Task: estimate the MACE-MPA-0 (machine-learned potential) result for TiAuZn2 in #225.
Answer: bulk modulus 118 GPa

Task: estimate the DFT-PBEsol result for CsKCd2AsP in C2/m (remark: doubtful: the gap is so narrow that the bands may be crossed or inverted).
Answer: computed energy band gap 0.08 eV

Task: estimate the hybrid DFT (HSE06) result for RbKZn2As2 in #164.
Answer: ΔEf -0.54 eV atom⁻¹

Task: estimate the DFT (r2SCAN) result for wolframite-type magnesium molybdate ((001) in-plane biaxial strain of -2.4%).
Answer: distance from oxygen to the furthest atom in its first coordination sphere 2.151 angstrom and strain along the (001) plane normal 1.728 %

Q: What does DFT (r2SCAN) give for Ag2Ni5 in #139?
A: The mean density of states in a window of roughly ±0.2 eV centred on EF is 0.994 states/eV per atom, the spin polarization ratio near the Fermi energy is -70.40 % and the maximum local spin moment is 0.804 Bohr magnetons.

Task: estimate the B3PW91 result for HgTe in F-43m (-0.5% uniaxial strain along [110]) (remark: doubtful: the reference from which the result counts may be unsound).
Answer: strain energy Es -1.041 meV/atom

Q: What does DFT-PBEsol give for Nb5Ir in Cmmm?
A: The ΔEf is -0.24 eV atom⁻¹.

Q: What does Stillinger-Weber (force field) give for Hg2Zn4S3Se3 in P3m1 (+2% uniaxial strain along [0001], other dimensions held) (remark: without LO-TO splitting)?
A: The highest-frequency Γ mode without LO–TO splitting is 433 cm^-1.